When GaAlSb2(11-20) surface (No. 156) (6.6 Å film) is calculated with PBE0@PBE, the ionization energy is 5.66 eV.
We ran DFT (LDA) on a neutral vacancy on the tantalum sublattice in ZrTa2C3 (No. 164) (24-atom cell) and found that its density of states within about 0.4 eV of the Fermi level is 0.264 states/eV per atom.
When a two-dimensional crystal of GeTiO3 (No. 148) (2 layers) is calculated with DFT (LDA), the electron affinity is 4.21 eV.
When neutral sulfur on the molybdenum site in a sheet of MoW2S6 (36-atom cell) is calculated with rSCAN, the theoretical widest gap near the Fermi level is 0.608 eV and the theoretical gap between filled and empty levels is 0.608 eV.
We ran PBE+D3(BJ) on an antimony substitutional on vanadium in WVS3Se (No. 156) (1 in 4) and found that its lattice constant a is 3.228 Å, its lattice constant c is 12.19 Å, its mean distance from the doped site to its 6 nearest neighbours is 2.622 Å and its change in volume per atom is 3.897 %.
We ran WC on Rb3Bi (No. 194) and found that its volume is 49.4 Å³/atom.
When a neutral lithium interstitial in cotunnite-type SrH2 (24-atom cell) is calculated with DFT-PBE (remark: doubtful: the moment doesn't fit the electron count, so bands are partly filled on this k-mesh), the net spin moment of the cell is 0.750 μB and the largest spin moment on one atom is 0.030 μB.
We ran DFT (LDA) on Zr substituting for Hf (site 1 of 3) in Hf5NbC2N4 (P-3m1) (6.67% Zr) and found that its density of states within about 0.4 eV of the Fermi level is 0.266 states/eV per atom.
We ran DFT-PBE on Ga3P2As(010) surface (No. 44) (17.8 Å film) and found that its surface energy is 0.74 J/m2.
When Ni2Cu3 (No. 12) is calculated with EAM (force field) (remark: without LO-TO splitting), the highest zone-center phonon frequency is 267 cm-1.
We ran MACE-MPA-0 (machine-learned potential) on Ni2Pt4Si3 (Amm2) and found that its volume is 14.0 Å³/atom.
We ran PET-OMat-S (machine-learned potential) on PbSnSSe (No. 160) and found that its elastic constant C44 is 14.08 GPa, its Poisson's ratio (Hill average) is 0.327, its longitudinal speed of sound in a polycrystal is 2.946 km/s, its transverse speed of sound in a polycrystal is 1.495 km/s and its elastic Debye temperature is 165.3 K.